Simulation summary

(101)-oriented alpha-cristobalite SiO₂ with 4.9 Q3 Si-OH surface sites per nm², band of the Ru-O stretch of O bonded to C and Ru (mixed with the skeletal bend at Ru bonded to four O; one mode per cell) at the reacting site after the step O-Ru(C5H5)* + HCOOH → O-Ru(O2CH)* + CpH (earlier: RuCp2 binds at O-H and loses Cp as CpH), lateral cell size 1.6 nm²; rev-vdW-DF2 (remark: the product may have lower forms); mean length of the bonds involved in the stretch: 2.058 Å